Task: estimate the HSE06 result for calcium substituting for hafnium in monoclinic HfO₂ (charge -1, spin 1/2, about C1 symmetry, nucleus: Hf with 7 O at 2.04 to 2.20 Å, 2.09 Å from the atom with the most spin) (remark: this charge is never the stable one; the isotropic part lacks core polarization).
Answer: ¹⁷⁷Hf isotropic hyperfine parameter a_iso -21.6 MHz and ¹⁷⁷Hf dipolar HFC A_dip (A∥ = A_iso + 2A_dip) -0.81 MHz